DFT results

With r2SCAN+rVV10, we obtain for Y₂O₂Se (space group No. 164) a K0 of 121 GPa.
With r2SCAN, we obtain for ScMo₂C₂H (space group No. 44) a computed VBM–CBM gap of 0.00 eV.
Calculations on Sc₂₃VO₃₂ (space group No. 123) with r2SCAN (remark: the magnetic order is undecided) yield a site magnetic moment (max.) of 1.79 Bohr magnetons, a spontaneous magnetization of 0.02 T and a Fermi-level spin polarization magnitude of 18 %.
With r2SCAN, we obtain for KFeS₂ (space group No. 14) a magnetization M of 0.00 Bohr magnetons per atom.